Simulation summary

a-InGaZnO₄ (cooling rate 3 K/ps), O atom (bonded to 1 In, 1 Ga and 1 Zn; 3.20 Å from the defect) at interstitial H (charge -1; as a hydroxyl; nearest metals Ga at 2.3 Å, Ga at 2.5 Å, In at 2.7 Å, In at 2.9 Å and Ga at 2.9 Å)
functional: LAK on r2SCAN geometries
remark: such values missed their lab check; a learned potential made the glass; it may ionize in a larger cell; metals trap two of the electrons, and in HSE06 such forms are almost never as stable as charge +1; includes a lasting rearrangement of the glass
¹⁷O C_Q: 4.28 MHz